Calculations on monoclinic Ti$_3$Cr$_2$N$_5$ in #12 (+1.6% equibiaxial strain in (010), other strain components zero) with PBEsol yield a net spin moment of 0.41 μ_B/atom.
Calculations on hexagonal K$_3$Ni$_2$F$_9$ in #194 with r²SCAN yield a net spin moment of 0.14 μ_B/atom.